Computed values

* SnPt₂SrSb (P2₁/m): DFT (r2SCAN) 5s-projected electron count per Sb site in the occupied bands 1.7, centre of gravity of the occupied Sb 5s states with respect to the Fermi energy -9.87 eV, 5p-projected electron count per Sb site in the occupied bands 3.6, centre of gravity of the occupied Sb 5p states with respect to the Fermi energy -3.88 eV
* Hf3Pd4P3 (Pnma): DFT (r2SCAN) 5d-projected electron count per Hf site in the occupied bands 3.1, centre of gravity of the occupied Hf 5d states with respect to the Fermi energy -3.43 eV, 4d-projected electron count per Pd site in the occupied bands 9.1, centre of gravity of the occupied Pd 4d states with respect to the Fermi energy -4.04 eV, 3p-projected electron count per P site in the occupied bands 3.7, centre of gravity of the occupied P 3p states with respect to the Fermi energy -5.14 eV
* ushkovite (MgFe₂(PO₄)₂(OH)₂·8H₂O): r²SCAN+U 3d-projected electron count per Fe site in the occupied bands 5.6, band center ε_3d − E_VBM of occupied Fe states -5.68 eV, 1s-projected electron count per H site in the occupied bands 0.3, band center ε_1s − E_VBM of occupied H states -6.86 eV, 3p-projected electron count per P site in the occupied bands 1.0, band center ε_3p − E_VBM of occupied P states -4.88 eV
* Ga₃AuAg₄Ba₂ (P4̄m2): DFT (r2SCAN) 5p-projected electron count per Ba site in the occupied bands 6.0, centre of gravity of the occupied Ba 5p states with respect to the Fermi energy -13.74 eV, 4d-projected electron count per Ag site in the occupied bands 9.8, centre of gravity of the occupied Ag 4d states with respect to the Fermi energy -5.12 eV, 5d-projected electron count per Au site in the occupied bands 9.8, centre of gravity of the occupied Au 5d states with respect to the Fermi energy -4.29 eV
* Co6AlGe (P4/mmm): DFT (r2SCAN) 3d-projected electron count per Co site in the occupied bands 7.8, centre of gravity of the occupied Co 3d states with respect to the Fermi energy -2.69 eV, 3p-projected electron count per Al site in the occupied bands 2.7, centre of gravity of the occupied Al 3p states with respect to the Fermi energy -4.15 eV, 4s-projected electron count per Ge site in the occupied bands 1.4, centre of gravity of the occupied Ge 4s states with respect to the Fermi energy -10.16 eV
* PaPdP2 (I4/mmm): DFT (r2SCAN) 6d-projected electron count per Pa site in the occupied bands 3.0, 5f-projected electron count per Pa site in the occupied bands 1.8, centre of gravity of the occupied Pa 5f states with respect to the Fermi energy -1.58 eV, 4d-projected electron count per Pd site in the occupied bands 9.2, centre of gravity of the occupied Pd 4d states with respect to the Fermi energy -3.43 eV, 3p-projected electron count per P site in the occupied bands 3.3
* CrSrO₄ (I4₁/a): DFT (r2SCAN) 3d-projected electron count per Cr site in the occupied bands 3.9, band center ε_3d − E_VBM of occupied Cr states -3.68 eV, 2p-projected electron count per O site in the occupied bands 4.8, band center ε_2p − E_VBM of occupied O states -2.06 eV
* NaLi3NiTeO6 (C2): r²SCAN+U 2p-projected electron count per O site in the occupied bands 5.2, band center ε_2p − E_VBM of occupied O states -2.55 eV
* Ni₂La₂Sb (P4/mbm): DFT (r2SCAN) 5s-projected electron count per Sb site in the occupied bands 1.5, centre of gravity of the occupied Sb 5s states with respect to the Fermi energy -9.50 eV, 5p-projected electron count per Sb site in the occupied bands 3.6, centre of gravity of the occupied Sb 5p states with respect to the Fermi energy -2.91 eV
* GdCrON (Pca21): DFT (r2SCAN) 5d-projected electron count per Gd site in the occupied bands 1.4, band center ε_5d − E_VBM of occupied Gd states -3.96 eV, 4f-projected electron count per Gd site in the occupied bands 7.1, band center ε_4f − E_VBM of occupied Gd states -4.69 eV, 3d-projected electron count per Cr site in the occupied bands 4.5, band center ε_3d − E_VBM of occupied Cr states -2.02 eV
* Zr₂FeSrN₄ (Cmcm): DFT (r2SCAN) 3d-projected electron count per Fe site in the occupied bands 6.2, centre of gravity of the occupied Fe 3d states with respect to the Fermi energy -4.02 eV, 4d-projected electron count per Zr site in the occupied bands 2.2, centre of gravity of the occupied Zr 4d states with respect to the Fermi energy -4.17 eV, 2p-projected electron count per N site in the occupied bands 4.3, centre of gravity of the occupied N 2p states with respect to the Fermi energy -4.20 eV
* SrHfSb2 (R-3m): r²SCAN+rVV10 5d-projected electron count per Hf site in the occupied bands 2.8, 5s-projected electron count per Sb site in the occupied bands 1.6, centre of gravity of the occupied Sb 5s states with respect to the Fermi energy -9.27 eV, 5p-projected electron count per Sb site in the occupied bands 4.2, centre of gravity of the occupied Sb 5p states with respect to the Fermi energy -2.42 eV
* Zn₃CuCa₂ (Fmmm): DFT (r2SCAN) 3d-projected electron count per Cu site in the occupied bands 9.9, centre of gravity of the occupied Cu 3d states with respect to the Fermi energy -2.93 eV, 3d-projected electron count per Zn site in the occupied bands 10, centre of gravity of the occupied Zn 3d states with respect to the Fermi energy -7.39 eV
* PuNp₂Ca₃N₆ (C2/m): DFT (r2SCAN) 6d-projected electron count per Np site in the occupied bands 1.8, centre of gravity of the occupied Np 6d states with respect to the Fermi energy -3.40 eV, 5f-projected electron count per Np site in the occupied bands 3.8, centre of gravity of the occupied Np 5f states with respect to the Fermi energy -1.19 eV, 6d-projected electron count per Pu site in the occupied bands 1.7, centre of gravity of the occupied Pu 6d states with respect to the Fermi energy -3.28 eV
* La4Cu3Ag (Pmm2): DFT (r2SCAN) 5d-projected electron count per La site in the occupied bands 2.3, centre of gravity of the occupied La 5d states with respect to the Fermi energy -1.63 eV, 4f-projected electron count per La site in the occupied bands 0.1, centre of gravity of the occupied La 4f states with respect to the Fermi energy -1.49 eV, 3d-projected electron count per Cu site in the occupied bands 9.7, centre of gravity of the occupied Cu 3d states with respect to the Fermi energy -3.19 eV
* C₂₂H₁₆N₂O₁₂ (P1̄): r²SCAN+rVV10 2p-projected electron count per C site in the occupied bands 2.5, band center ε_2p − E_VBM of occupied C states -5.08 eV, 1s-projected electron count per H site in the occupied bands 0.6, band center ε_1s − E_VBM of occupied H states -6.40 eV, 2p-projected electron count per O site in the occupied bands 4.7, band center ε_2p − E_VBM of occupied O states -3.07 eV
* AcCoN3 (C2/m): DFT (r2SCAN) 2p-projected electron count per N site in the occupied bands 3.3, band center ε_2p − E_VBM of occupied N states -5.60 eV
* SnSe₂O₆ (R3): r²SCAN+rVV10 2p-projected electron count per O site in the occupied bands 4.9, band center ε_2p − E_VBM of occupied O states -2.73 eV
* PtIrTiMg (F4̄3m): DFT (r2SCAN) 3d-projected electron count per Ti site in the occupied bands 2.8, centre of gravity of the occupied Ti 3d states with respect to the Fermi energy -3.16 eV, 5d-projected electron count per Ir site in the occupied bands 8.3, centre of gravity of the occupied Ir 5d states with respect to the Fermi energy -3.27 eV, 5d-projected electron count per Pt site in the occupied bands 9.1, centre of gravity of the occupied Pt 5d states with respect to the Fermi energy -4.26 eV
* GaLaBa₂S₅ (Cmc2₁): r²SCAN+rVV10 5p-projected electron count per Ba site in the occupied bands 6.0, band center ε_5p − E_VBM of occupied Ba states -11.58 eV, 5d-projected electron count per La site in the occupied bands 1.8, 4f-projected electron count per La site in the occupied bands 0.2, band center ε_4f − E_VBM of occupied La states -0.82 eV, 4s-projected electron count per Ga site in the occupied bands 1.0
* Sc5As2Se2 (Cmce): DFT (r2SCAN) 4p-projected electron count per Se site in the occupied bands 4.7, centre of gravity of the occupied Se 4p states with respect to the Fermi energy -5.05 eV
* Ge2SiAs3 (C2/m): r²SCAN+rVV10 4p-projected electron count per As site in the occupied bands 3.4, band center ε_4p − E_VBM of occupied As states -3.32 eV
* AlGa₂Ir₂NiHf₃ (Amm2): DFT (r2SCAN) 4s-projected electron count per Ga site in the occupied bands 1.1, centre of gravity of the occupied Ga 4s states with respect to the Fermi energy -7.02 eV, 4p-projected electron count per Ga site in the occupied bands 2.4, centre of gravity of the occupied Ga 4p states with respect to the Fermi energy -3.23 eV, 3p-projected electron count per Al site in the occupied bands 2.3, centre of gravity of the occupied Al 3p states with respect to the Fermi energy -3.25 eV
* Mn₄Ge₂CN (P3̄m1): DFT (r2SCAN) 3d-projected electron count per Mn site in the occupied bands 5.5, centre of gravity of the occupied Mn 3d states with respect to the Fermi energy -3.16 eV, 4s-projected electron count per Ge site in the occupied bands 1.6, centre of gravity of the occupied Ge 4s states with respect to the Fermi energy -8.98 eV, 4p-projected electron count per Ge site in the occupied bands 2.9, centre of gravity of the occupied Ge 4p states with respect to the Fermi energy -3.95 eV
* Sc6MgSn (P4/mmm): DFT (r2SCAN) 3d-projected electron count per Sc site in the occupied bands 1.9, centre of gravity of the occupied Sc 3d states with respect to the Fermi energy -1.03 eV, 5s-projected electron count per Sn site in the occupied bands 1.4, centre of gravity of the occupied Sn 5s states with respect to the Fermi energy -7.95 eV, 5p-projected electron count per Sn site in the occupied bands 3.5, centre of gravity of the occupied Sn 5p states with respect to the Fermi energy -2.66 eV
* KZnInCl4 (P21/m): r²SCAN+rVV10 5p-projected electron count per In site in the occupied bands 0.7, 3p-projected electron count per Cl site in the occupied bands 5.6, band center ε_3p − E_VBM of occupied Cl states -2.34 eV
* ScCuTe₂ (P4̄2₁m): r²SCAN+rVV10 5p-projected electron count per Te site in the occupied bands 4.7, band center ε_5p − E_VBM of occupied Te states -3.21 eV
* Cu₂La₂SrO₆ (I4/mmm): r²SCAN+U 5d-projected electron count per La site in the occupied bands 1.2, band center ε_5d − E_VBM of occupied La states -2.56 eV, 4f-projected electron count per La site in the occupied bands 0.2, band center ε_4f − E_VBM of occupied La states -1.74 eV, 3d-projected electron count per Cu site in the occupied bands 9.2, band center ε_3d − E_VBM of occupied Cu states -3.72 eV
* Ga₃Nb₂Zr₄N₃ (C2/c): DFT (r2SCAN) 4p-projected electron count per Ga site in the occupied bands 2.2, centre of gravity of the occupied Ga 4p states with respect to the Fermi energy -2.85 eV, 2p-projected electron count per N site in the occupied bands 4.0, centre of gravity of the occupied N 2p states with respect to the Fermi energy -5.80 eV
* MoTa₅ (C2/m): DFT (r2SCAN) 5d-projected electron count per Ta site in the occupied bands 4.0, centre of gravity of the occupied Ta 5d states with respect to the Fermi energy -1.83 eV, 4d-projected electron count per Mo site in the occupied bands 5.4, centre of gravity of the occupied Mo 4d states with respect to the Fermi energy -1.98 eV
* Ba2Pt4AuIn3 (P-4m2): DFT (r2SCAN) 5s-projected electron count per In site in the occupied bands 1.4, centre of gravity of the occupied In 5s states with respect to the Fermi energy -5.77 eV, 5p-projected electron count per In site in the occupied bands 2.2, centre of gravity of the occupied In 5p states with respect to the Fermi energy -3.08 eV
* C18H24N6O6S2 (P-1): r²SCAN+rVV10 2p-projected electron count per N site in the occupied bands 4.2, band center ε_2p − E_VBM of occupied N states -5.47 eV, 3p-projected electron count per S site in the occupied bands 1.4, band center ε_3p − E_VBM of occupied S states -6.76 eV